- the reaction Ti(NH2)F3* → Ti(NH2)F2* + F* on N/Ti-terminated TiN(100): rev-vdW-DF2 (remark: this method missed its lab check) activation barrier from the adsorbed reactant 1.89 eV
- Mo(110) surface under thermal ALD of Mo with Mo(C₆H₆)₂, O₂ and CH₃OH supplied in turn, doses: 10 Pa for 2 s then 100 Pa for 10 s then 100 Pa for 10 s, with 5 s purges: a mean-field microkinetic model on rev-vdW-DF2 (worse than guessing on published processes) (remark: this model missed its lab check; the model has no sink for the precursor's carbon, so any that stays limits growth; saturation is unsure, as dense layers rebuild the surface; no growth of Mo, with solid MoO2 favoured; that may be false, as this functional puts deposition too far uphill; the lack of growth may be false, as a ligand can't leave in the model) net Mo growth per cycle (100 °C) 0.00 atoms/nm²
- bond-cleaving attack of HF, accompanied by HCl, on the Si–N bond of the Si3N4 cluster model Si(NH₂)₂(OH)-NHSiH₃ in water, associative mechanism, 3 additional explicit waters, preformed etchant complex at 1 mol/L: ωB97M-V/C-PCM//B3LYP-D4 (remark: this method missed its lab check; the vibrations don't confirm a saddle) Gibbs energy of the second transition state relative to the separated reactants (Si-O forms, 25 °C) -91.5 kJ/mol
- gas-phase ion-pair formation e⁻ + AlMe2Br → AlMe2⁺ + Br⁻ + e⁻: CCSD(T)//ωB97X-D3(BJ) (remark: not checked against measurements) thermochemical threshold energy at 0 K 7.48 eV
- gaseous PF4, name: phosphorus tetrafluoride: ωB97X-D3(BJ) shortest P-F distance (center to ligand) 1.553 Å, longest P-F distance (center to ligand) 1.609 Å, smallest F-P-F angle 95 degrees, largest F-P-F angle 164 degrees
- methylated amorphous SiO₂ with 2.8 × 10¹⁴ Si-CH₃/cm² and 1.4 × 10¹⁴ OH/cm² (SiOCH model), bis(ethylcyclopentadienyl)ruthenium adsorbed on a full inhibitor layer of HCOOH (bound by HCOOH + OH* → CHO2* + H2O; 1.4 per nm²), cell footprint 1.45 nm²: transition-state theory on r²SCAN+rVV10 (remark: not checked against measurements; one patch of a glass that a learned potential made; the slab may have a lower form; with estimated vibrations) Arrhenius activation energy of molecular desorption (250 °C) 0.57 eV, log10 of the prefactor of molecular desorption in s⁻¹ (250 °C) 18.2, log10 of the rate constant of molecular desorption in s⁻¹ (150 °C) 11.5, log10 of the rate constant of molecular desorption in s⁻¹ (250 °C) 12.8
- the gas-phase dissociation Ta(NtBu)(NMe2)⁻ → Ta(NMe2)⁻ + NtBu: ωB97M-V//ωB97X-D3(BJ) (remark: not checked against measurements) dissociation energy at 0 K 6.28 eV
- the gas-phase dissociation MoS⁺ → Mo + S⁺: ωB97M-V//ωB97X-D3(BJ) (remark: not checked against measurements) dissociation energy at 0 K 6.68 eV
- gas-phase reaction Ti(vinyl)(NMe2)3 → TiH(NMe2)3 + C2H2: ωB97M(2)//PBE0-D3(BJ) (remark: not checked against measurements) reaction enthalpy at 298 K 176.9 kJ/mol
- dissociative (e,2e) ionization of gas-phase Sc(NH₂)₂ to NH₂⁺ and neutral Sc(NH₂): r²SCAN-D4//ωB97X-D3(BJ) (remark: not checked against measurements) thermochemical threshold energy at 0 K 14.99 eV
- adsorbed PF₂ on Ru(0001): rev-vdW-DF2 shortest bond from adsorbate P to surface Ru 2.26 Å, longest F-P bond length within the adsorbate 1.61 Å
- MoSi₂ (molybdenum disilicide) in I4/mmm, C11b-type structure, fully relaxed shear deformation in the (013)[100] system: DFT-r2SCAN strain normal to the plane (at 20% shear strain) 3.5 %, strain normal to the plane (at 21% shear strain) 3.9 %, strain normal to the plane (at 21.9% shear strain) 4.2 %, strain normal to the plane (at 22.8% shear strain) 4.5 %, strain normal to the plane (at 24.5% shear strain) 5.3 %
- homogeneous gas-phase protolytic reaction between Ga(C₂H₅)₃ and HI producing Ga(C₂H₅)₂I and C₂H₆: ωB97X-D3(BJ) Ga-I distance (new bond in the first product) 2.49 Å, Ga-I Mayer bond order (new bond in the first product) 1.05, Hirshfeld charge on the Ga in the first product 0.46 e, H-C distance (new bond in the second product) 1.10 Å, H-C Mayer bond order (new bond in the second product) 0.98
- polar orthorhombic (Pca21) ZrO₂ with Ga on 12.5% of the cation sites and Ta on 12.5% of the cation sites, cell and ions relaxed to zero stress, single Zr₂₄Ga₄Ta₄O₆₄ SQS cell, single-domain state, 1 along the long axis, 3 along P measured from the fluorite phase: DFT-PBEsol (remark: not checked against measurements; linear only in small strains; functionals disagree widely) piezoelectric constant e33 -2.30 C/m²
- perovskite (SrHfO₃)_8 cell with Hf occupying 1 of the Sr positions and 1 more left vacant, lowest arrangement found, stress-free, space group Pmm2, pseudocubic axes a ≤ b ≤ c, single domain at 0 K and fixed strain: DFT (LDA) (remark: the same calculation in r2SCAN+rVV10 missed its lab check) mean static permittivity 28.2, static permittivity along a 36.5, static permittivity along b 24.8, static permittivity along c 23.3
- Rh interstitial in a-InGaZnO₄, net charge +3, mean of per-cell minimum-energy sites: DFT-r2SCAN (remark: a learned potential made the glass) Bader charge of Rh 1.34 e, net spin moment 0 μB
- gas-phase dissociative electron attachment e⁻ + FeCp(SiH3)(CO)2 → FeCp(CO)2 + SiH3⁻: ωB97M-V//ωB97X-D3(BJ) (remark: not checked against measurements; the double hybrid and the other functionals disagree) thermochemical threshold energy at 0 K 1.05 eV
- amorphous 5:1:6 indium-gallium-zinc oxide, O atom (bonded to 3 In and 1 Zn; 2.86 Å from the defect) at an O vacancy holding one H (charge -1; as H on metal; the missing O was bonded to 1 In and 3 Zn; nearest metals Zn at 1.6 Å, Zn at 1.8 Å, In at 2.0 Å, Zn at 2.2 Å and Zn at 3.1 Å): DFT-r2SCAN (remark: not checked against measurements; a learned potential made the glass; it may ionize in a larger cell; metals trap two of the electrons, and in HSE06 such forms are almost never as stable as charge +1; without the cell's charged background, about 0.2 eV higher per unit of positive charge; with the core hole its sign may differ) initial-state O 1s binding-energy shift (relative to its element's mean in the defect-free film) 0.08 eV, initial-state O 1s binding-energy shift (relative to the same atom without the defect) 0.09 eV
- InP (F-43m) with Te replacing 3.12% of the P atoms (6.1×10²⁰ cm⁻³), periodic dopant array, charge state q = 0, cell fixed to the undoped r2SCAN+rVV10 lattice, no SOC: TASK on r²SCAN geometries (remark: not checked against measurements) shift of the valence band edge on doping (aligned at the host's cores) -0.043 eV, spectral weight kept by the valence band edge 99 %, share of the valence band edge on Te 2.8 %, shift of the conduction band edge on doping (aligned at the host's cores) -0.049 eV, spectral weight kept by the conduction band edge 97 %, share of the conduction band edge on Te 0.6 %
- fcc Cu(111) / fcc Ir(111) interface, lowest-energy arrangement of 3 small cells, stack read upward, surface cells matched 13:12, imposed strain up to 1.7%, close-packed-row misorientation 16°, two-plane interfacial mixing by random swaps of ~50% of those planes' atoms: DFT-r2SCAN (remark: the mixing is imposed, and needn't be stable) net Bader charge per area of the lower Cu 4.4 e/nm², net Bader charge per area of the upper Ir -4.4 e/nm²
- amorphous In-Ga-Zn oxide (In:Ga:Zn = 4:2:3), O atom (bonded to 2 In and 1 Zn; 3.11 Å from the defect) at an O vacancy holding two H (charge 0; as two H on metals; the missing O was bonded to 4 In; nearest metals In at 2.1 Å, In at 2.2 Å, In at 2.6 Å, In at 2.6 Å and In at 3.3 Å): HSE06 on r²SCAN geometries (remark: such values missed their lab check; a learned potential made the glass) quadrupole coupling C_Q of ¹⁷O 5.92 MHz
- gas-phase dissociative electron attachment e⁻ + BHEt → BEt + H⁻: r²SCAN-D4//ωB97X-D3(BJ) (remark: not checked against measurements) thermochemical threshold energy at 0 K 2.85 eV
- V_O + 2H defect complex in low-density amorphous InGaZnO₄ (5.53 g cm⁻³): HISS (remark: a learned potential made the glass; not checked against measurements) standard deviation over sites of the transition level (+2/0) 0.16 eV, standard deviation over sites of the transition level (+2/0, after any downhill hop at each charge) 0.16 eV
- silicon-I, substitutional Ti dopant (Ti_Si), charge -1, spin 1/2, about D2d symmetry, nucleus: Ti with 4 Si at 2.50 Å, part of the defect and with the most spin: PBEsol on HSE06 geometries (remark: not checked against measurements; sensitive to the k-mesh) quadrupole coupling eQVzz/h of ⁴⁷Ti 8.19 MHz